Calculated properties

At the r²SCAN level, yttrium titanium tantalum oxide (P-31c) shows an energy above hull of 34 meV/atom, a cohesive energy of 7.21 eV/atom, a density of 6.14 g/cm³ and a formation energy with spin-orbit coupling of -3.452 eV/atom.